Calculated properties

With r2SCAN+U, with HSE06's ε∞, we obtain for O9 Pb2 V3 in Cc a highest vibration at Γ, with the longitudinal shift of 969 cm⁻¹.

With r2SCAN+U, with HSE06's ε∞, we obtain for Ca2 Mo3 O8 in P-1 a highest vibration at Γ, with the longitudinal shift of 739 cm⁻¹ and a static birefringence of 1.01.

Calculations on Ba1 Cr1 O6 Te1 in C2 with r2SCAN, with HSE06's ε∞ yield a highest vibration at Γ, with the longitudinal shift of 741 cm⁻¹.

Calculations on γ-Fe2WO6 with r2SCAN+U, with HSE06's ε∞ yield a highest vibration at Γ, with the longitudinal shift of 894 cm⁻¹.